DFT results

one Cd atom on a free-standing trigonal-prismatic (1H) MoTe$_{2}$ monolayer lacking one Te atom in the upper face and the Te atom directly beneath it, as-landed position, N$_{sheet}$ = 61 with PBC by r2SCAN+rVV10 → top filled electronic level, measured from the vacuum level on the side where the atom sits -4.74 eV, lowest unoccupied molecular orbital (LUMO) energy with respect to the vacuum on the atom's side of the sheet -4.09 eV
one Ca atom on free-standing monolayer 1T-PtS2 with two S vacancies, one in each face and as close as they can be, where it lands, in a periodic sheet of 46 atoms by r2SCAN+rVV10 → top filled electronic level, measured from the vacuum level on the side where the atom sits -5.19 eV, lowest unoccupied molecular orbital (LUMO) energy with respect to the vacuum on the atom's side of the sheet -4.52 eV
one Re adatom on free-standing monolayer 1H-MoS$_{2}$ with one Mo replaced by Nb, as-landed position, N$_{sheet}$ = 81 with PBC by r2SCAN+rVV10 → top filled electronic level, measured from the vacuum level on the side where the atom sits -5.20 eV, lowest unoccupied molecular orbital (LUMO) energy with respect to the vacuum on the atom's side of the sheet -4.53 eV